Computed values

- monoclinic NdTa₃O₉ (P2₁/m): r²SCAN incompressibility 146 GPa
- K2PbNi(NO2)6 (Fm-3): r2SCAN+U incompressibility 38 GPa
- orthorhombic TaNbB (Cmcm): r²SCAN incompressibility 238 GPa
- cubic Sr₃SnN (Pm3̄m): r2SCAN+rVV10 incompressibility 47 GPa